Task: estimate the HSE06 on r2SCAN geometries result for Al interstitial in a-HfSiO4 (+3 charge state, Fermi level at the middle of the gap, averaged over supercells using the most stable site in each) (remark: not checked against measurements; a learned potential made the glass).
Answer: solution energy (against a free Al atom) -6.48 eV

Task: estimate the r2SCAN on r2SCAN+rVV10 geometries result for one Ne atom in organosilicate glass (SiCOH) with two methyl groups to three Si (modelled as Si27C18O45H54) (at one cell's lowest site, centred 2.35 Å from the nearest atom of the undisturbed glass, closest contact Ne to H 2.49 Å) (remark: not checked against measurements; the glass is a bond-switching model).
Answer: solution energy (from the free gas, negative if bound) -0.03 eV

Q: What does r²SCAN give for an extra Ru atom in amorphous AlN (charge +1, Fermi level at mid-gap, mean over cells' lowest sites) (remark: not checked against measurements; a learned potential made the glass)?
A: The solution energy (against bulk Ru) is 3.17 eV and the solution energy (against a free Ru atom) is -3.11 eV.

Q: What does optB86b-vdW on r2SCAN geometries give for a Mo(Os) center in osmium (Os) (space group P63/mmc) (remark: not checked against measurements)?
A: The solution energy (against bulk Mo) is -0.39 eV.

Task: estimate the PBE0-D3(BJ) on r2SCAN+rVV10 geometries result for one H2O molecule in amorphous-phase Al2SiO5 (min.-energy site, 1 cell, d(center–nearest atom) = 2.22 Å in pristine glass, min. contact d(H···O) = 1.71 Å) (remark: not checked against measurements; a learned potential made the glass; for the intact gas, which may also react with the glass).
Answer: solution energy (from the free gas, negative if bound) -1.14 eV

Q: What does optB86b-vdW on r2SCAN geometries give for Rh on Cu's site in CuAl2 (space group I4/mcm) (rich limits set by the pure elements or spontaneous vacancies, ignoring other compounds) (remark: not checked against measurements)?
A: The solution energy (Cu-rich, Rh from bulk Rh) is -1.54 eV and the solution energy (Al-rich, Rh from bulk Rh) is -2.02 eV.

Task: estimate the r²SCAN result for an extra Na atom in amorphous SiOₓ with x = 1.75 (charge +1, Fermi level at mid-gap, mean over cells' lowest sites) (remark: not checked against measurements; the glass is a bond-switching model).
Answer: solution energy (against bulk Na) -1.03 eV and solution energy (against a free Na atom) -2.11 eV

Q: What does r2SCAN+rVV10 on r2SCAN geometries give for a single Ru impurity atom in fluorosilicate glass (FSG) (SiOF) with 7% F (charge state 0, averaged over the lowest-energy site in each cell) (remark: not checked against measurements; the glass is a bond-switching model)?
A: The solution energy (against bulk Ru) is 5.18 eV and the solution energy (against a free Ru atom) is -1.49 eV.

Q: What does rev-vdW-DF2 on r2SCAN+rVV10 geometries give for one Cl2 molecule in sp²-hybridized amorphous BN (min.-energy site, 1 cell, d(center–nearest atom) = 2.63 Å in pristine glass, min. contact d(Cl···N) = 2.40 Å) (remark: not checked against measurements; the glass is a bond-switching model; for the intact gas, which may also react with the glass)?
A: The solution energy (from the free gas, negative if bound) is 0.47 eV.

Q: What does r2SCAN+rVV10 on rescaled r2SCAN geometries give for a N(i) center in nickel monosilicide (NiSi) (space group Pnma) (most favorable position, N surrounded by 2 Si and 3 Ni atoms, with respect to N in gaseous N2) (remark: not checked against measurements)?
A: The solution energy (without zero-point energy) is 1.76 eV and the solution energy (with zero-point energy from r2SCAN) is 1.80 eV.

Task: estimate the rev-vdW-DF2 on r2SCAN+rVV10 geometries result for one Xe atom in amorphous SiO2 (at one cell's lowest site, centred 3.06 Å from the nearest atom of the undisturbed glass, closest contact Xe to O 3.18 Å) (remark: not checked against measurements; a learned potential made the glass).
Answer: solution energy (from the free gas, negative if bound) -0.06 eV

Q: What does DD-PBE0 on r2SCAN geometries give for Co interstitial in a-HfSiO4 (-1 charge state, Fermi level at the middle of the gap, averaged over supercells using the most stable site in each) (remark: not checked against measurements; a learned potential made the glass; an electronic state is unsure; this method may prefer other sites)?
A: The solution energy (against a free Co atom) is 0.92 eV.

Task: estimate the PBEsol on rescaled r2SCAN geometries result for O trapped at a vacancy of Al in niobium trialuminide (NbAl3) (space group I4/mmm) (energetically preferred Al site, 4 Al and 1 Nb around O, vacancy creation energy counted, O supplied by H2O giving off H2, removed Al transferred to its elemental reservoir) (remark: not checked against measurements).
Answer: solution energy (without zero-point energy) 2.72 eV and solution energy (with zero-point energy from r2SCAN) 2.50 eV

Q: What does PBEsol on r2SCAN geometries give for a Si(Zr) center in zirconium mononitride (ZrN) (space group Fm-3m) (remark: not checked against measurements)?
A: The solution energy (against bulk Si and bulk Zr) is 4.61 eV.

Q: What does PBEsol on r2SCAN geometries give for Cu interstitial in a-MgAl2O4 (+2 charge state, Fermi level at the middle of the gap, averaged over supercells using the most stable site in each) (remark: not checked against measurements; a learned potential made the glass)?
A: The solution energy (against bulk Cu) is 2.62 eV and the solution energy (against a free Cu atom) is -1.45 eV.

Task: estimate the r2SCAN+rVV10 on rescaled r2SCAN geometries result for N trapped at a vacancy of Ti in titanium aluminide (TiAl) (space group P4/mmm) (N with 2 Al and 3 Ti neighbors, including Ti vacancy formation, chemical potentials from gaseous N2 for N and the pure element for Ti) (remark: not checked against measurements; run without spin, though r2SCAN would give the crystal moments; a site further from the vacancy may bind it more).
Answer: solution energy (without zero-point energy) -0.33 eV and solution energy (with zero-point energy from r2SCAN) -0.31 eV

Task: estimate the r2SCAN+rVV10 on rescaled r2SCAN geometries result for F trapped at a vacancy in elemental silver (Ag) (space group Fm-3m) (F adjacent to 12 Ag, relative to the vacancy-free host and F2 gas) (remark: not checked against measurements; it has a very soft mode at the vacancy, so its vibrations are rough).
Answer: solution energy (with zero-point energy from r2SCAN) -1.76 eV

Q: What does DD-PBE0 on r2SCAN geometries give for Co interstitial in hydrogenated amorphous silicon carbonitride (a-SiCN:H, 39 at.% H) (+1 charge state, Fermi level at the middle of the gap, averaged over supercells using the most stable site in each) (remark: not checked against measurements; the glass is a bond-switching model; the glass settled further in some cells)?
A: The solution energy (against a free Co atom) is -1.63 eV.

Task: estimate the r2SCAN+rVV10 on rescaled r2SCAN geometries result for H trapped at a vacancy of Ti in titanium diboride (TiB2) (space group P6/mmm) (hydrogen absorbed from gaseous H2 at a site bordered by 1 B, counting the cost of creating the vacancy by moving one Ti to its elemental phase) (remark: not checked against measurements).
Answer: solution energy (without zero-point energy) 5.63 eV and solution energy (with zero-point energy from r2SCAN) 5.70 eV

Q: What does PBEsol on r2SCAN geometries give for a Ru(C) center in vanadium aluminum carbide (V2AlC) (space group P63/mmc) (remark: not checked against measurements)?
A: The solution energy (against bulk Ru and diamond) is 5.80 eV.

Q: What does RPBE on rescaled r2SCAN geometries give for a Cl(i) center in metallic rhodium (Rh) (space group Fm-3m) (lowest-energy site, Cl coordinated by 6 Rh, relative to gas-phase Cl2) (remark: not checked against measurements; the small cell strains the interstitial, raising its energy)?
A: The solution energy (without zero-point energy) is 5.30 eV and the solution energy (with zero-point energy from r2SCAN) is 5.36 eV.

Task: estimate the DD-PBE0 on r2SCAN geometries result for Ru interstitial in a-La2Si2O7 (+3 charge state, Fermi level at the middle of the gap, averaged over supercells using the most stable site in each) (remark: not checked against measurements; a learned potential made the glass; the glass settled further in some cells).
Answer: solution energy (against a free Ru atom) -2.59 eV

Q: What does r²SCAN give for a Si(Ti) center in titanium monocarbide (TiC) (space group Fm-3m) (remark: not checked against measurements)?
A: The solution energy (against bulk Si and bulk Ti) is 4.49 eV.

Task: estimate the RPBE on rescaled r2SCAN geometries result for Ar trapped at a vacancy in copper (Cu) (space group Fm-3m) (12 Cu neighboring Ar, counting the cost of forming the vacancy, relative to gas-phase Ar) (remark: not checked against measurements).
Answer: solution energy (without zero-point energy) 5.82 eV and solution energy (with zero-point energy from r2SCAN) 5.85 eV

Task: estimate the r2SCAN on r2SCAN+rVV10 geometries result for one Ar atom in amorphous silicon oxycarbide with 9% C and no H (modelled as Si42C10O64) (at one cell's lowest site, centred 3.45 Å from the nearest atom of the undisturbed glass, closest contact Ar to O 3.45 Å) (remark: not checked against measurements; the glass is a bond-switching model).
Answer: solution energy (from the free gas, negative if bound) -0.09 eV

Task: estimate the PBEsol on rescaled r2SCAN geometries result for B trapped at a vacancy in W (space group Im-3m) (B next to 5 W, including the vacancy's formation, B taken from α-rhombohedral B) (remark: not checked against measurements).
Answer: solution energy (without zero-point energy) 2.67 eV

Q: What does HSE06 on r2SCAN geometries give for an extra zinc atom in amorphous hydrogenated silicon carbide (a-SiC:H) with H content of 42% (charge state 0, averaged over the lowest-energy site in each cell) (remark: not checked against measurements; the glass is a bond-switching model)?
A: The solution energy (against a free Zn atom) is 0.19 eV.

Q: What does optB86b-vdW on r2SCAN geometries give for Sn on W's site in WSi2 (space group I4/mmm) (rich limits set by the pure elements or spontaneous vacancies, ignoring other compounds) (remark: not checked against measurements; may not be converged with the cell's size)?
A: The solution energy (W-rich, Sn from bulk Sn) is 5.87 eV and the solution energy (Si-rich, Sn from bulk Sn) is 4.95 eV.

Task: estimate the RPBE on rescaled r2SCAN geometries result for O trapped at a vacancy of N in hafnium mononitride (HfN) (space group Fm-3m) (relative to the defect-free crystal, O adjacent to 6 Hf, H2O as O source and H2 as by-product, pure N as reservoir for the removed N) (remark: not checked against measurements).
Answer: solution energy (without zero-point energy) 1.42 eV and solution energy (with zero-point energy from r2SCAN) 1.19 eV

Task: estimate the r²SCAN result for a Ni(Co) center in cobalt disilicide (CoSi2) (space group Fm-3m) (remark: not checked against measurements).
Answer: solution energy (against bulk Ni and bulk Co) -0.25 eV

Task: estimate the r2SCAN on r2SCAN+rVV10 geometries result for one HCl molecule in hydrogenated amorphous silicon carbonitride (SiCN:H) with 39% H (modelled as Si36N22C28H54) (at one cell's lowest site, centred 2.69 Å from the nearest atom of the undisturbed glass, closest contact H to H 1.48 Å) (remark: not checked against measurements; the glass is a bond-switching model; for the intact gas, which may also react with the glass).
Answer: solution energy (from the free gas, negative if bound) -0.23 eV

Q: What does r²SCAN give for Al interstitial in a-TeO2 (+3 charge state, Fermi level at the middle of the gap, averaged over supercells using the most stable site in each) (remark: not checked against measurements; a learned potential made the glass)?
A: The solution energy (against bulk Al) is -5.31 eV and the solution energy (against a free Al atom) is -8.89 eV.